Computed values

When cubic nickel diphosphide is calculated with PET-OMAD-S (machine-learned potential) (remark: without LO-TO splitting), the highest optical phonon frequency at Γ is 469 cm^-1.